Formula	System	Theory	Remark	Vacuum potential energy step change from the unmodified surface, relative to the deep-slab potential [eV]
HCl-modified α-MoO₃(010) (5.4 molecules/nm² adsorbed on the bare surface)	1.29 nm² surface cell	r2SCAN+rVV10	a rebuilt layer, which a real surface needn't reach; the slab may be too thin	-0.43
H-terminated Ge(100)-(2×1) (one H on each dimer atom) after adsorption of 6.3 O per nm²	1.28 nm² surface cell	r2SCAN+rVV10	a rebuilt layer, which a real surface needn't reach; this method missed its lab check on level shifts	0.71
originally adsorbate-free amorphous HfO₂ following an uptake of 5.0 HBr per nm²	1.20 nm² surface cell	r2SCAN+rVV10	a rebuilt layer, which a real surface needn't reach; one patch of a glass that a learned potential made	0.37
initially bare monoclinic WO3(001), after adsorbing 3.7 HF per nm²	1.08 nm² cell	HSE06//r2SCAN+rVV10	-	0.13
a-Si₂N₂O with NH₂, OH and NH at 1.7, 3.4 and 3.4 per nm² respectively, after adsorption of 0.8 HF per nm²	1.18 nm² surface cell	HSE06//r2SCAN+rVV10	a rebuilt layer, which a real surface needn't reach; one patch of a glass that a learned potential made; the starting surface has a lower form	0.12
initially bare Cu₂O(111), after replacing 4.8 O per nm² by 2 Cl each	1.24 nm² surface cell	RPBE//r2SCAN+rVV10	a rebuilt layer, which a real surface needn't reach	0.72
rearranged configuration of the OH-covered amorphous Al₂O₃ surface after exchange of 1.8 OH groups per nm² for Br	1.11 nm² surface cell	rev-vdW-DF2//r2SCAN+rVV10	a rebuilt layer, which a real surface needn't reach; one patch of a glass that a learned potential made	1.36
restructured clean m-ZrO₂(001) after adsorption of 0.9 HF molecules per nm²	1.07 nm² surface cell	r2SCAN+rVV10	-	-0.40
initially bare rutile SnO2(110), after replacing 7.0 O per nm² by S	1.29 nm² surface cell	rev-vdW-DF2//r2SCAN+rVV10	sensitive to the slab's thickness	-0.56
GaN(0001) with 75% of the surface Ga atoms terminated by NH₂ and 25% by NH₃, after adsorption of 5.7 HF/nm²	1.05 nm² surface cell	RPBE//r2SCAN+rVV10	the polar slab has an unscreened field	0.32
a rearranged form of bare β-Ga2O3(010), after adsorbing 10.2 HCl per nm²	1.37 nm² cell	HSE06//r2SCAN+rVV10	a rebuilt layer, which a real surface needn't reach	0.32
initially bare diamond(100), with symmetric dimers (2×1), after adsorbing 11.9 Cl per nm²	1.01 nm² cell	r2SCAN+rVV10	r2SCAN+rVV10's magnetism here may be an artefact; this method missed its lab check on level shifts	0.01